A neutral Si vacancy (next to 1 Ge, 4 Si and 5 W) in ordered WGe₀.₇₅Si₁.₂₅ (space group Amm2) (cell size N_atoms = 24) was studied in DFT-r2SCAN, where its mean outward shift of the defect site's first shell of neighbours equals -0.034 Å and its largest shift of a host atom equals 0.185 Å.
Within DFT-PBEsol, a neutral Li vacancy (site 1 of 2) in Li₂TaSbO₆ (space group R3) (cell size N_atoms = 40) is found to have a mean outward shift of the defect site's first shell of neighbours of 0.090 Å and a largest shift of a host atom of 0.093 Å.
Within rev-vdW-DF2, a neutral B-on-Ga antisite in GaBNSb (space group R3m) (cell size N_atoms = 28) is found to have a mean outward shift of the defect site's first shell of neighbours of -0.413 Å and a largest shift of a host atom of 0.439 Å.
Within DFT-PBE, a neutral In-on-Y antisite in YInGa₂O₆ (space group R3) (cell size N_atoms = 40) is found to have a mean outward shift of the defect site's first shell of neighbours of -0.043 Å and a largest shift of a host atom of 0.072 Å.
A neutral Al-on-P antisite (next to 3 Al and 1 In) in InAlPAs (space group P3m1) (36-atom cell) was studied in DFT-r2SCAN, where its mean outward shift of the defect site's first shell of neighbours equals 0.154 Å and its largest shift of a host atom equals 0.184 Å.
Within DFT-r2SCAN, a neutral Si vacancy (site 2 of 4) in WMo3Si8 (space group C2/m) (36-atom cell) is found to have a mean outward shift of the defect site's first shell of neighbours of -0.010 Å and a largest shift of a host atom of 0.098 Å.
A neutral O vacancy in Cu₂O (space group P4₂/nnm) (24-atom simulation cell, +0.8% equibiaxial strain parallel to (001)) was studied in DFT-PBEsol, where its mean outward shift of the defect site's first shell of neighbours equals -0.325 Å and its largest shift of a host atom equals 0.326 Å.
A neutral O vacancy (next to 2 Ge and 1 Si) in GeSiO4 (space group Cmmm) (24-atom cell) was studied in DFT-r2SCAN, where its mean outward shift of the defect site's first shell of neighbours equals -0.074 Å and its largest shift of a host atom equals 0.168 Å.
A neutral Ge-on-Si antisite in Ge₂SiN₄ (space group Cc) (cell size N_atoms = 28) was studied in DFT-PBEsol, where its mean outward shift of the defect site's first shell of neighbours equals 0.091 Å and its largest shift of a host atom equals 0.096 Å.
Within DFT-r2SCAN, a neutral Au vacancy in B2 MgAu (space group Pm-3m) (32-atom cell) is found to have a mean outward shift of the defect site's first shell of neighbours of -0.026 Å and a largest shift of a host atom of 0.026 Å.
A neutral Ag-on-Al antisite in Cs₂AgAlCl₆ (space group Fm3̄m) (cell size N_atoms = 40) was studied in DFT-PBEsol, where its mean outward shift of the defect site's first shell of neighbours equals 0.226 Å and its largest shift of a host atom equals 0.226 Å.
Within DFT-PBE, a neutral N-on-C antisite in Ti2HfCN2 (space group P3m1) (24-atom cell) is found to have a mean outward shift of the defect site's first shell of neighbours of 0.014 Å and a largest shift of a host atom of 0.025 Å.
A neutral Mo vacancy (next to 6 Se) in W2Mo2SSe7 (space group Pm) (24-atom cell) was studied in r2SCAN+D3(BJ), where its mean outward shift of the defect site's first shell of neighbours equals 0.001 Å and its largest shift of a host atom equals 0.465 Å.
Within DFT-PBE, a neutral Pd vacancy in MnFePd₆ (space group Fm3̄m) (cell size N_atoms = 32) is found to have a mean outward shift of the defect site's first shell of neighbours of -0.045 Å and a largest shift of a host atom of 0.062 Å.
Within DFT-r2SCAN, a neutral Al vacancy (next to 3 As and 1 P) in Al₃PAs₂ (space group Imm2) (cell size N_atoms = 30) is found to have a mean outward shift of the defect site's first shell of neighbours of -0.085 Å and a largest shift of a host atom of 0.172 Å.
Within DFT-PBEsol, a neutral Mn vacancy in Na₂MnCoAs₂ (space group P4̄m2) (cell size N_atoms = 24) (remark: doubtful) is found to have a mean outward shift of the defect site's first shell of neighbours of -0.168 Å and a largest shift of a host atom of 0.247 Å.
A neutral Ti vacancy in SrTiO₃ (space group P4/mmm) (30-atom simulation cell, +1.5% equibiaxial strain parallel to (001)) was studied in DFT-PBEsol, where its mean outward shift of the defect site's first shell of neighbours equals 0.114 Å and its largest shift of a host atom equals 0.172 Å.
A neutral In vacancy in ordered In₀.₂₅Al₀.₇₅As (space group Amm2) (cell size N_atoms = 32) was studied in DFT-PBE, where its mean outward shift of the defect site's first shell of neighbours equals -0.251 Å and its largest shift of a host atom equals 0.428 Å.
A neutral Li vacancy in LiCuIn₂Te₄ (space group I4̄) (32-atom simulation cell, +2% equibiaxial strain parallel to (001)) was studied in DFT-PBEsol, where its mean outward shift of the defect site's first shell of neighbours equals -0.197 Å and its largest shift of a host atom equals 0.200 Å.
A neutral Ga vacancy in GaN (space group P6₃mc) (36-atom simulation cell, +4.5% equibiaxial strain parallel to (0001)) was studied in DFT-PBE, where its mean outward shift of the defect site's first shell of neighbours equals 0.280 Å and its largest shift of a host atom equals 0.306 Å.
Within DFT-PBEsol, a neutral Al-on-Te antisite in Al₂CTe (space group R3m) (cell size N_atoms = 64) is found to have a mean outward shift of the defect site's first shell of neighbours of -0.157 Å and a largest shift of a host atom of 0.321 Å.
A neutral La vacancy in La₂H₅ (space group I4₁/amd) (cell size N_atoms = 28) was studied in DFT-PBEsol, where its mean outward shift of the defect site's first shell of neighbours equals 0.268 Å and its largest shift of a host atom equals 0.434 Å.
Within DFT-PBE, a neutral In vacancy in ordered In₀.₅Al₀.₅As₀.₅Sb₀.₅ (space group Pmm2) (cell size N_atoms = 32) is found to have a mean outward shift of the defect site's first shell of neighbours of -0.364 Å and a largest shift of a host atom of 0.536 Å.
Within DFT-PBEsol, a neutral Si vacancy (6-fold site) in Pt2Si3 (space group P63/mmc) (30-atom cell) is found to have a mean outward shift of the defect site's first shell of neighbours of 0.060 Å and a largest shift of a host atom of 0.063 Å.